{"formula": "SrLaCuGaO5", "sg": "Cm", "xc": "hybrid DFT (HSE06)", "computed bandgap [eV]": 3.00}
{"formula": "Cs₃ZnBr₅", "sg": "I4/mcm", "xc": "DFT (r2SCAN)", "enthalpy of formation [eV/atom]": -1.77}